With GW (G0W0@HSE06), we obtain for monoclinic MgBeZn4S6 (Cm) (uniaxial [100] strain of -2%) a calculated band gap of 4.46 eV.
With DFT (PBEsol), we obtain for rhombohedral Mg3Pb4S7 (R-3m) (strained +1.5% in shear between [1-100] and [0001]) a density of states within about 0.4 eV of the Fermi level of 0.044 states/eV per atom, an energy relative to the unstrained cell of 0.753 meV/atom and a shear stress of 0.727 GPa.
Calculations on monoclinic Zn3Hg5S8 (Pm) with DFT (PBEsol) (remark: doubtful: the gap is so narrow that the bands may be crossed or inverted) yield a calculated smallest direct gap of 0.139 eV.
With r2SCAN meta-GGA, we obtain for orthorhombic Li12As2BiP (Imm2) (uniaxial [010] strain of -3.6%) a mean electron mass of 0.29 electron masses.
With r2SCAN meta-GGA, we obtain for Ta2NbIr3Ga3 (Amm2) a volume of 15.5 Å³ per atom.
With HSE06 hybrid DFT, we obtain for orthorhombic CO2 (Cmce) a calculated band gap of 8.44 eV.
Calculations on rhombohedral Al6Si5 (R-3c) (uniaxial [0001] strain of -1%) with HSE06 hybrid DFT yield a volume of 19.0 Å³ per atom.
Calculations on tetragonal Ti3Ir (P4/mmm) with DFT-LDA yield a lowest optical phonon at the zone centre (negative if imaginary) of 158.3 cm⁻¹.
Calculations on monoclinic Y2Mn2Ga2Ge (C2/m) with PET-OMat-S (machine-learned potential) yield a lowest optical phonon at the zone centre (negative if imaginary) of 63.57 cm⁻¹.
With HSE06+D3(BJ), we obtain for rhombohedral Al2NP (R3m) a calculated smallest direct gap of 0.318 eV.
With r2SCAN meta-GGA, we obtain for rhombohedral Cu2AlGaO4 (R-3m) an energy of formation of -1.89 eV per atom.
With optB88-vdW, we obtain for TiPdNiAl (P-6m2) (remark: doubtful: it includes the strain energy of another functional's geometry) an energy of formation of -0.60 eV per atom.
Calculations on tetragonal WCoNi2Ge2 (P4mm) (keeping the WPdNi2Ge2 lattice) with optPBE-vdW yield a density of states within about 0.2 eV of the Fermi level of 1.151 states/eV per atom, a spin polarisation near the Fermi level of -33.07 % and a largest spin moment on one atom of 1.053 μB.
Calculations on Hf2TiSiO8 (P2/m) with MS-B86bl yield a hole mass (harmonic mean over directions) of 1.923 m_e.
With HSE06 hybrid DFT, we obtain for tetragonal VMo5Si2 (P-4m2) a density of states within about 0.2 eV of the Fermi level of 0.376 states/eV per atom.
With HSE06 hybrid DFT, we obtain for RbTlAg2Te2 (Pmma) (P2/m order with 50% unlike pairs) (remark: doubtful: a label or description may not fit the structure that was computed) a calculated band gap of 1.23 eV.
Calculations on LuIrAl (P-62m) (-1.2% biaxial strain in the (0001) plane) with PET-OMAD-S (machine-learned potential) yield a volume of 17.8 Å³ per atom.
With PBEsol+SOC, we obtain for tetragonal CoNiAs (P4/nmm) a density of states within about 0.2 eV of the Fermi level of 0.331 states/eV per atom.
With LDA (VWN), we obtain for tetragonal Mn3FeNi2 (P4/mmm) a density of states within about 0.2 eV of the Fermi level of 1.121 states/eV per atom, a spin polarisation near the Fermi level of 7.47 % and a largest spin moment on one atom of 3.210 μB.
Calculations on monoclinic SiO2 (P2_1) (strained +3% in shear between [100] and [010]) with r2SCAN+D3(BJ) yield a hole mass (harmonic mean over directions) of 2.688 m_e, an energy relative to the unstrained cell of 1.153 meV/atom and a shear stress of 0.796 GPa.
With DFT (PBEsol), we obtain for monoclinic YGa4 (P2_1/m) a lattice constant a of 4.102 Å, a lattice constant b of 4.152 Å, a lattice constant c of 11.42 Å, a density of 6.380 g/cm³, a mean distance to the nearest neighbour of 2.534 Å and a β of the conventional cell of 100.2 °.
Calculations on tetragonal CoZr4N5 (I4/m) (treated as non-magnetic) with DFT (PBEsol) yield a density of states within about 0.4 eV of the Fermi level of 0.602 states/eV per atom and an energy relative to the ferromagnetic start of 552.5 meV per Co atom.
With WC, we obtain for CuAu-ordered Ga2PAs (P-4m2) (ε_biax = +1% in the (001) plane) an energy relative to the unstrained cell of 1.659 meV/atom and a mean in-plane stress, positive in tension of 1.209 GPa.
With DFT (PBEsol), we obtain for monoclinic Li7Cu (C2/m) an energy of formation of 0.03 eV per atom.